First-principles data

Hf(OiPr)4 adsorbed on β-Si3N4(0001) with 6.0 F and 6.0 NH per nm² (molecularly adsorbed at 0.67 per nm²) was studied in r2SCAN+rVV10, where its shortest adsorbate–surface Hf–F distance equals 2.36 angstrom, its d_min(H···O) for N-H···O hydrogen bonds donated by the surface equals 2.15 angstrom, its largest Hf-O bond length change upon adsorption equals 0.046 angstrom and its largest C-O bond length change upon adsorption equals 0.016 angstrom.